compound  system  theory  mean d_S-Mo at the adsorbate-surface interface [Å]  mean net Bader charge of the largest adsorbed fragment per molecule [e]  change in the cell's dipole moment from the uninhibited surface (positive if its positive end points outward) [e Å]
Mo (110), bare  inhibitor layer of ethanethiol (bound by EtSH → C2H5S* + ½ H2), 1.54 nm² slab cell, inhibitor loading 0.7 molecules/nm²  r2SCAN+rVV10  2.43  -0.58  0.47